Computed values

Q: What does DFT (PBEsol) give for MgZnO2 (Pmmn) (+1.5% biaxial strain in the (100) plane)?
A: The atomic volume is 9.7 A^3/atom.

Task: estimate the HSE06+D3 result for YFI$_2$ (P6$_3$/mmc, hexagonal) (-1.5% (11-20) biaxial strain).
Answer: atomic volume 28.0 A^3/atom

Task: estimate the r2SCAN+rVV10+SOC result for HgSnS$_2$ (R-3m, rhombohedral).
Answer: atomic volume 22.1 A^3/atom

Q: What does DFT (PBEsol) give for Nb3AsP2 (P-6m2)?
A: The atomic volume is 16.1 A^3/atom.